Computed values

Ta2TcOs in Fm-3m by r2SCAN -> density 17.00 g/cm³, energy above competing phases 10 meV/atom, cohesive energy 8.01 eV/atom, states at Fermi level 0.52 per eV per atom